[PBE] Ca2CrF6 (space group Imma): density = 3.17 g/cm³, energy above competing phases = 75 meV/atom, cohesive energy = 4.99 eV/atom
[r²SCAN+D4] MoSTe (space group P21/m): formation energy = -0.64 eV/atom
[r2SCAN] Be7Mn6 (space group R-3m): formation energy = -0.14 eV/atom
[r²SCAN+U] ordered W0.5Mo0.5F3 (space group P2/c): theoretical band gap = 3.67 eV
[r²SCAN+U] ILi2NiO6 (space group R3) (remark: the magnetic order is undecided): largest atomic moment = 0.99 μB, magnetisation = 0.11 T, lead of parallel spins over the best other order = 1 meV per magnetic atom
[r²SCAN+rVV10] CO2Zr2 (space group R-3m): formation energy = -2.46 eV/atom
[rev-vdW-DF2] AsO6SbSc2 (space group R3): formation energy = -2.50 eV/atom
[PBE] Gd3V2B10 (space group P6/mmm): volume = 10.3 Å³/atom